First-principles data

- K2ZnSiO4 in Pc: PBE ρ 3.21 g/cm^3, E_compound − E_competing phases 6 meV atom⁻¹, E_coh 4.59 eV atom⁻¹
- Cs2CuHg2O4 in C2/c: r2SCAN+rVV10 ρ 7.09 g/cm^3, E_compound − E_competing phases 60 meV atom⁻¹, E_coh 2.96 eV atom⁻¹